DFT results

We ran PBEsol on fluorite-type AuGa2 (remark: not checked against measurements) and found that its squared Drude plasma energy is 58.2 eV². When the nickel antimonide Ni3Sb in Pmmn (with the a axis shorter than b) is calculated with r2SCAN + SOC (remark: not checked against measurements), the (ħω_p,a)² is 32.9 eV², the squared Drude plasma frequency (ħω_p)² along b is 17.2 eV² and the square of the intraband plasma energy along the c axis is 24.2 eV². When Cu3Au-type PtCu3 is calculated with PBEsol (remark: not checked against measurements), the squared Drude plasma energy is 43.8 eV². We ran RPBE on V2AlC MAX phase in P63/mmc (remark: not checked against measurements) and found that its (ħω_p,a)² is 19.3 eV² and its square of the intraband plasma energy along the c axis is 5.13 eV². When the Sr-Pd compound SrPd5 in P6/mmm is calculated with r2SCAN + SOC (remark: not checked against measurements), the (ħω_p,a)² is 17.3 eV² and the square of the intraband plasma energy along the c axis is 28.0 eV². When the La-Pd compound LaPd in Cmcm is calculated with r2SCAN + SOC (remark: not checked against measurements), the (ħω_p,a)² is 22.3 eV², the squared Drude plasma frequency (ħω_p)² along b is 16.6 eV² and the square of the intraband plasma energy along the c axis is 29.7 eV². When C49 HfSi2 is calculated with r2SCAN + SOC (remark: not checked against measurements), the (ħω_p,a)² is 17.6 eV², the squared Drude plasma frequency (ħω_p)² along b is 6.84 eV² and the square of the intraband plasma energy along the c axis is 21.0 eV². When the yttrium cobalt boride YCo2B2 in I4/mmm is calculated with PBEsol (remark: not checked against measurements), the (ħω_p,a)² is 14.9 eV² and the square of the intraband plasma energy along the c axis is 29.0 eV². We ran r2SCAN + SOC on CsCl-type RhBe (remark: not checked against measurements) and found that its squared Drude plasma energy is 76.4 eV². We ran r2SCAN + SOC on CrB-type ZrAl in Cmcm (remark: not checked against measurements) and found that its (ħω_p,a)² is 36.6 eV², its squared Drude plasma frequency (ħω_p)² along b is 11.0 eV² and its square of the intraband plasma energy along the c axis is 12.4 eV². We ran RPBE on L12 TiIr3 in Pm-3m (remark: not checked against measurements) and found that its squared Drude plasma energy is 33.7 eV². We ran RPBE on beta1-PdZn (remark: not checked against measurements) and found that its (ħω_p,a)² is 36.0 eV² and its square of the intraband plasma energy along the c axis is 74.6 eV². We ran RPBE on Au2ScAl in Fm-3m (remark: not checked against measurements; the lattice has imaginary phonons at 295 K in one or more functionals) and found that its squared Drude plasma energy is 35.7 eV². We ran RPBE on cubic Laves phase Al2La (remark: not checked against measurements) and found that its squared Drude plasma energy is 13.0 eV². We ran PBEsol on rock-salt YS in Fm-3m (remark: not checked against measurements) and found that its squared Drude plasma energy is 48.5 eV². When the Li-Ru-Ga compound LiRuGa2 in Fm-3m is calculated with r2SCAN (remark: not checked against measurements), the squared Drude plasma energy is 45.1 eV². We ran RPBE on Ti3SiC2 MAX phase (remark: not checked against measurements) and found that its (ħω_p,a)² is 17.1 eV² and its square of the intraband plasma energy along the c axis is 14.7 eV². When the Sr-Cu-Ga compound SrCu2Ga in R-3m is calculated with r2SCAN + SOC (remark: not checked against measurements), the (ħω_p,a)² is 48.0 eV² and the square of the intraband plasma energy along the c axis is 5.58 eV². We ran r2SCAN on CsCl-type MgAg (remark: not checked against measurements) and found that its squared Drude plasma energy is 74.4 eV². When CaAg in Cmcm is calculated with r2SCAN + SOC (remark: not checked against measurements), the (ħω_p,a)² is 19.3 eV², the squared Drude plasma frequency (ħω_p)² along b is 21.3 eV² and the square of the intraband plasma energy along the c axis is 35.5 eV². We ran RPBE on the lutetium silicide LuSi in Cmcm (remark: not checked against measurements) and found that its (ħω_p,a)² is 5.63 eV², its squared Drude plasma frequency (ħω_p)² along b is 8.95 eV² and its square of the intraband plasma energy along the c axis is 35.1 eV². We ran r2SCAN + SOC on the nickel copper antimonide NiCuSb2 in P-3m1 (remark: not checked against measurements) and found that its (ħω_p,a)² is 43.1 eV² and its square of the intraband plasma energy along the c axis is 25.7 eV². We ran r2SCAN + SOC on the Au-In-Ga compound Au2InGa2 in P63/mmc (remark: not checked against measurements) and found that its (ħω_p,a)² is 48.6 eV² and its square of the intraband plasma energy along the c axis is 20.5 eV². When L12 MgAg3 in Pm-3m is calculated with r2SCAN + SOC (remark: not checked against measurements), the squared Drude plasma energy is 79.5 eV². When the Ag-Sc-Al compound Ag2ScAl in Fm-3m is calculated with r2SCAN + SOC (remark: not checked against measurements), the squared Drude plasma energy is 23.5 eV². When Os2Al3 in I4/mmm is calculated with r2SCAN + SOC (remark: not checked against measurements), the (ħω_p,a)² is 20.2 eV² and the square of the intraband plasma energy along the c axis is 4.95 eV². We ran r2SCAN on CuAuSn in I4/mmm (remark: not checked against measurements) and found that its (ħω_p,a)² is 63.4 eV² and its square of the intraband plasma energy along the c axis is 34.0 eV². We ran PBEsol on CaAg2Ge2 in I4/mmm (remark: not checked against measurements) and found that its (ħω_p,a)² is 24.7 eV² and its square of the intraband plasma energy along the c axis is 40.4 eV². When L12 PdCu3 is calculated with PBEsol (remark: not checked against measurements), the squared Drude plasma energy is 49.1 eV². When Mo is calculated with r2SCAN (remark: not checked against measurements), the squared Drude plasma energy is 75.1 eV². When Au is calculated with r2SCAN (remark: not checked against measurements), the squared Drude plasma energy is 83.4 eV². When Rh2As in Fm-3m is calculated with r2SCAN (remark: not checked against measurements), the squared Drude plasma energy is 39.8 eV².